Simulation summary

Compound & System & Functional & Remark & Result \\
\hline
surface reaction Si$_{2}$H$_{6}$(ads) + I(ads) → SiH$_{3}$SiH$_{2}$(ads) + HI(ads) on Si-terminated HfSi(210) (lattice parameters b < c < a) & - & harmonic transition-state theory on optB88-vdW//rev-vdW-DF2 & the same calculation in rev-vdW-DF2 missed its lab check on barriers & log10 k$_{fwd}$ (s⁻¹ per site, unit coverages) at 200 °C -1.1; log10 k$_{fwd}$ (s⁻¹ per site, unit coverages) at 300 °C 1.5; log10 k$_{fwd}$ (s⁻¹ per site, unit coverages) at 400 °C 3.4; log10 of the site-normalized backward rate constant in s⁻¹ at unit coverages, 300 °C 9.6 \\
the reaction cyclo[CH2CH2CH2CHCHCH]* → chd* + H* on Al-terminated Al3Ti(110) & chd: 1,3-cyclohexadiene & harmonic transition-state theory on RPBE//rev-vdW-DF2 & - & lg(k$_{fwd}$/s⁻¹) at 200 °C -0.3; lg(k$_{fwd}$/s⁻¹) at 300 °C 2.1; lg(k$_{fwd}$/s⁻¹) at 400 °C 3.8; log10 of the site-normalized backward rate constant in s⁻¹ at unit coverages, 300 °C 7.8 \\
reaction Ni(tmeda)Cl* + Al(CH3)3Cl* → Ni(tmeda)(CH3)Cl* + Al(CH3)2Cl* on Al/Ni-terminated NiAl(110) & tmeda: tetramethylethylenediamine & harmonic transition-state theory on optB88-vdW//rev-vdW-DF2 & the same calculation in rev-vdW-DF2 missed its lab check on barriers; the barrier may be far too high, as the path may not begin at the reactant's lowest pose; only an estimate, as no saddle converged; further bonds break past the saddle & log10 k$_{fwd}$ (s⁻¹ per site, unit coverages) at 200 °C -14.6; log10 k$_{fwd}$ (s⁻¹ per site, unit coverages) at 300 °C -9.7; log10 k$_{fwd}$ (s⁻¹ per site, unit coverages) at 400 °C -6.3 \\
dissociation of adsorbed CH$_{2}$CHCHCH$_{2}$ into adsorbed CH$_{2}$CHCHCH and H on Ru(10-11) & - & harmonic transition-state theory on RPBE//rev-vdW-DF2 & - & lg(k$_{fwd}$/s⁻¹) at 200 °C 10.5; lg(k$_{fwd}$/s⁻¹) at 300 °C 11.0; lg(k$_{fwd}$/s⁻¹) at 400 °C 11.3; log10 of the site-normalized backward rate constant in s⁻¹ at unit coverages, 300 °C 7.6; log10 of the reactive uptake coefficient per gas-surface collision at T = 300 °C 0.0 \\
*Al(CH$_{3}$CH(CH$_{2}$)CH$_{3}$)3Cl + *ScCl$_{2}$ → *Al(CH$_{3}$CH(CH$_{2}$)CH$_{3}$)2Cl + *Sc(CH$_{3}$CH(CH$_{2}$)CH$_{3}$)Cl$_{2}$ over Al$_{3}$Sc(111) (Al/Sc-terminated) & - & harmonic transition-state theory on optB88-vdW//rev-vdW-DF2 & the same calculation in rev-vdW-DF2 missed its lab check on barriers; the saddle is only one stage's, and another may be higher; DFT didn't follow the whole path & log10 k$_{fwd}$ (s⁻¹ per site, unit coverages) at 200 °C 8.8; log10 k$_{fwd}$ (s⁻¹ per site, unit coverages) at 300 °C 9.5; log10 k$_{fwd}$ (s⁻¹ per site, unit coverages) at 400 °C 10.0; log10 of the site-normalized backward rate constant in s⁻¹ at unit coverages, 300 °C 2.3 \\
conversion of surface-bound N(CH$_{3}$)$_{2}$ and CH$_{3}$OH into surface-bound HN(CH$_{3}$)$_{2}$ and CH$_{3}$O on Mo(111) & - & harmonic transition-state theory on rev-vdW-DF2 & this method missed its lab check on barriers & log10 k$_{fwd}$ (s⁻¹ per site, unit coverages) at 200 °C 9.5; log10 k$_{fwd}$ (s⁻¹ per site, unit coverages) at 300 °C 10.0; log10 k$_{fwd}$ (s⁻¹ per site, unit coverages) at 400 °C 10.4; log10 of the site-normalized backward rate constant in s⁻¹ at unit coverages, 300 °C 6.1 \\
decomposition of adsorbed SiHN(C(CH$_{3}$)(NCH(CH$_{3}$)$_{2}$))(CH(CH$_{3}$)$_{2}$) to adsorbed N,N'-diisopropylacetamidinate and adsorbed SiH on the Ni termination of δ-Ni$_{2}$Si(100) (indexed with b < a < c) & iPr-amd: N,N'-diisopropylacetamidinate & harmonic transition-state theory on rev-vdW-DF2 & this method missed its lab check on barriers & lg(k$_{fwd}$/s⁻¹) at 200 °C 3.8; lg(k$_{fwd}$/s⁻¹) at 300 °C 5.4; lg(k$_{fwd}$/s⁻¹) at 400 °C 6.6; log10 of the site-normalized backward rate constant in s⁻¹ at unit coverages, 300 °C 5.9 \\
the reaction Ir(hfac)* + O* → Ir* + CF3C(O)2CHC(CF3)O* on Ir(111) & hfac: hexafluoroacetylacetonate & harmonic transition-state theory on optB88-vdW//rev-vdW-DF2 & the same calculation in rev-vdW-DF2 missed its lab check on barriers; the saddle is only one stage's, and another may be higher; DFT didn't follow the whole path & log10 k$_{fwd}$ (s⁻¹ per site, unit coverages) at 200 °C -11.1; log10 k$_{fwd}$ (s⁻¹ per site, unit coverages) at 300 °C -7.3; log10 k$_{fwd}$ (s⁻¹ per site, unit coverages) at 400 °C -4.6; log10 of the site-normalized backward rate constant in s⁻¹ at unit coverages, 300 °C -0.1 \\